Simulation summary

With PBEsol, we obtain for PbSnO3 (R3m, No. 160) (remark: doubtful: two programs disagree under PBEsol) a static permittivity of 62. Experiment gives PbSnO3 (phase not stated) a static permittivity of 12 (ceramic, 293 K, at 1 MHz).
With r2SCAN, we obtain for Mg2Zn4S2Te3Se (C2, No. 5) a static permittivity of 9.
With r2SCAN, we obtain for RbBr (P63/mmc) a static permittivity of 5. In the lab, RbBr (Fm-3m) shows a static permittivity of 4.86 (298 K).
With PBEsol, we obtain for CsRbLi2Se2 (P4mm, No. 99) a static permittivity of 9.
With PBEsol, we obtain for CsBe4P3 (P4/mmm, No. 123) (uniaxial [100] strain of +2%, laterally clamped) (remark: doubtful) a static permittivity of 16.
Calculations on HfSn3O8 (P-4m2) (-1% uniaxial strain along [001]) with PBEsol yield a static permittivity of 10.
With PBEsol, we obtain for Sr2GeSe4 (Ama2) (-2.25% biaxial strain in the (001) plane, other dimensions held) a static permittivity of 12.
Calculations on Sr2TaNbF14 (Pm) (+1.5% biaxial strain in the (001) plane, other dimensions held) with PBEsol yield a static permittivity of 11.
With PBEsol, we obtain for Ba2Cu3AgO4 (C2/m, No. 12) (uniaxially strained by +1% along [010]) a static permittivity of 17.
Calculations on chalcopyrite AgAlSe2 with r2SCAN yield a static permittivity of 8.
With r2SCAN, we obtain for AlGa2P2Sb (Cm, No. 8) (biaxially strained by +2% in the (100) plane, cell otherwise fixed) (remark: doubtful) a static permittivity of 13.
With PBEsol, we obtain for YGaAl2N4 (P-42m, No. 111) a static permittivity of 11.
Calculations on anti-Ruddlesden–Popper Ca4Bi2O (applied [100]–[001] shear of +3%) with r2SCAN yield a static permittivity of 34.
With PBEsol, we obtain for Sn2OFBr (Cmme, No. 67) a static permittivity of 56.
With r2SCAN, we obtain for RbCuC2 (P4/mmm, No. 123) a static permittivity of 7.
With r2SCAN, we obtain for KAsF4 (C2) (+0.75% biaxial strain in the (001) plane) a static permittivity of 6.
Calculations on Li2InAlSeS3 (P1) with PBEsol yield a static permittivity of 8.
With r²SCAN+D4, we obtain for CaHOF (R3m) a static permittivity of 5.
With r2SCAN, we obtain for CsYLuF7 (Amm2, No. 38) a static permittivity of 8.
Calculations on KLaO2 (R3m, No. 160) with PBEsol yield a static permittivity of 18.
Calculations on CsIrTe2 (P63/mmc, No. 194) with r2SCAN yield a static permittivity of 13.
With PBEsol, we obtain for SrClBr (R-3m, No. 166) (biaxial ε∥ = +1%, (11-20) plane) a static permittivity of 8.
With r2SCAN, we obtain for Sr3Sc2O6 (I4/mmm, No. 139) (biaxial ε∥ = +1.2%, (001) plane) a static permittivity of 30.
Calculations on Ba4SrO5 (I4/m) (+1.12% shear strain between [110] and [001]) with r²SCAN+D4 yield a static permittivity of 49.